At the HSE06 hybrid DFT level, GdTe₂ (P4/nmm) (remark: doubtful) shows a DOS within ~0.2 eV of EF of 0.149 states/eV per atom. According to DFT-LDA, TiTaGaC (P-3m1) (cell parameters taken from HfTaGaC) has a DOS within ~0.2 eV of EF of 0.341 states/eV per atom. At the OFR2 level, Sc₂N₃ (P-3m1) shows a DOS within ~0.2 eV of EF of 0.806 states/eV per atom. According to DFT (PBEsol), Hf2Ga3 (Cmcm) has a DOS within ~0.2 eV of EF of 0.352 states/eV per atom. According to WC, ReFeGe (P6₃/mmc) has a DOS within ~0.2 eV of EF of 1.250 states/eV per atom, a spin polarization near the Fermi level of -9.55 % and a maximum site-projected spin moment of 1.501 μ_B. According to HSE06 hybrid DFT, ZrMnZn3Hg (R3m) has a DOS within ~0.2 eV of EF of 0.433 states/eV per atom, a spin polarization near the Fermi level of -22.52 % and a maximum site-projected spin moment of 4.011 μ_B. According to DFT (PBEsol), Ca₃LaSe₄ (Cmmm) has a DOS within ~0.2 eV of EF of 0.263 states/eV per atom. According to r2SCAN meta-GGA, Ta₂OsIr₂NiZn₂ (P-4m2) (remark: doubtful: it relaxed to a cell whose proportions differ from the given one's by over 8%) has a DOS within ~0.2 eV of EF of 0.317 states/eV per atom. According to r²SCAN+D3(BJ), HfZrVSe₆ (R3) has a DOS within ~0.2 eV of EF of 0.364 states/eV per atom, a spin polarization near the Fermi level of 70.71 % and a maximum site-projected spin moment of 1.468 μ_B. At the r2SCAN meta-GGA level, CoNi₅Al (I4mm) (cell parameters taken from CoCu₅Al) shows a DOS within ~0.2 eV of EF of 1.110 states/eV per atom, a spin polarization near the Fermi level of -70.00 % and a maximum site-projected spin moment of 2.065 μ_B. According to OFR2, HfCo₃B₂ (P6/mmm) has a DOS within ~0.2 eV of EF of 0.436 states/eV per atom. According to r2SCAN meta-GGA, KReBr₆ (R-3) has a DOS within ~0.2 eV of EF of 0.496 states/eV per atom, a spin polarization near the Fermi level of 99.96 % and a maximum site-projected spin moment of 1.792 μ_B. At the DFT (PBEsol) level, Co6CuAg (Pmm2) shows a DOS within ~0.2 eV of EF of 0.994 states/eV per atom, a spin polarization near the Fermi level of -69.03 % and a maximum site-projected spin moment of 1.778 μ_B. At the DFT-LDA level, Co₂Pt₂Ni₃ (Cm) shows a DOS within ~0.2 eV of EF of 1.164 states/eV per atom, a spin polarization near the Fermi level of -67.04 % and a maximum site-projected spin moment of 1.779 μ_B. According to HISS, FeCo₃Pt (P2₁/m) (remark: doubtful: the cells may be in different spin or electronic states, so their differences needn't come from the stated change) has a DOS within ~0.2 eV of EF of 0.245 states/eV per atom, a spin polarization near the Fermi level of -27.91 % and a maximum site-projected spin moment of 3.330 μ_B. At the revTPSS level, Au₂SnSb (P4/mmm) (uniaxially strained by -0.8% along [110]) shows a DOS within ~0.2 eV of EF of 0.435 states/eV per atom, a Fermi velocity averaged over the Fermi surface of 11.60 10⁵ m/s, a strain-induced change in total energy of 0.936 meV atom⁻¹ and a uniaxial stress σ (positive in tension) of -1.507 GPa.